## Ca4LuB3O10 (Cm, #8), neutral O vacancy defect (site 5 of 6), vs. pure elements, 36 atoms/cell
DFT-r2SCAN results
E_f: 6.65 eV

## Y2ScGa2 (P4/mbm, #127), neutral Ga vacancy defect, vs. pure elements, 30 atoms/cell
r²SCAN-L results
remark: doubtful: it includes the strain energy of another functional's geometry
E_f: 2.21 eV

## Sr4PdZn3 (Pmm2, #25), neutral Sr vacancy defect (next to 2 Pd and 4 Zn), vs. pure elements, 32 atoms/cell
DFT-PBEsol results
E_f: 1.93 eV

## In3PAs2 (P3m1, #156), neutral In vacancy defect (site 6 of 6), vs. pure elements, 48 atoms/cell
DFT-HSE06 results
remark: doubtful: it includes the strain energy of another functional's geometry
E_f: 4.36 eV